Simulation summary

formula; case; functional; remark; O K-edge XAS onset shift vs. the same atom in the defect-free structure [eV]; O K-edge XAS spectral centroid relative to that of the same atom in the absence of the defect [eV]
amorphous In-Ga-O with In:Ga = 1:2; "O atom (neighbours Ga at 1.80 Å (which has 4 O), Ga at 1.86 Å (5 O), In at 2.33 Å (6 O); 2.6 Å from the defect) at an O vacancy (charge 0; the missing O was bonded to 3 Ga; nearest metals Ga at 1.6 Å, Ga at 2.0 Å, Ga at 2.1 Å, In at 3.3 Å and Ga at 3.4 Å)"; LAK with a full core hole on r2SCAN geometries; "such values missed their lab check; a learned potential made the glass; includes a lasting rearrangement of the glass"; -0.41; -0.39
InGaZnO4 in the amorphous state; "O atom (neighbours Ga at 1.85 Å (which has 4 O), Zn at 1.91 Å (4 O), In at 2.16 Å (5 O); 1.68 Å from the defect) at an O vacancy (charge +2; the missing O was bonded to 1 In, 1 Ga and 2 Zn; nearest metals Zn at 1.9 Å, Ga at 2.0 Å, Zn at 2.4 Å, In at 2.5 Å and Ga at 3.2 Å)"; r2SCAN with half a core hole; "such values missed their lab check; a learned potential made the glass"; 1.11; 0.46